transition-state theory on r²SCAN+rVV10 (no better than guessing on published processes) run on bare Si0.5Ge0.5(100), with buckled dimers (p(2×2)) versus amorphous SiO2 with 4.1 OH per nm², initial uptake of SiH4 with no inhibitor, precursor at 10 Pa (remark: this method missed its lab check on sticking probabilities; first steps on ideal surfaces, not a film's selectivity; one patch of a glass that a learned potential made; the slab has a lower form; this approach missed its lab check on selectivity) finished: log10 of the uptake rate on bare SiGe over that on SiO2 (400 °C) = 8.8, log10 of the uptake rate on bare SiGe over that on SiO2 (500 °C) = 7.3